Within DFT-LDA, ZrSi3 (space group Pm-3m) is found to have a cell volume per atom of 15 A^3/atom.